Calculated properties

Compound; Symmetry; System; Theory; Result
MgY2(110) slab; P4/mmm; film thickness 7.8 Å; WC; density of states within about 0.2 eV of the Fermi level 1.642 states/eV per atom
cadmium diarsenide (CdAs2); P2_1/c; (001) surface, film thickness 8.2 Å; LDA; electron affinity 4.27 eV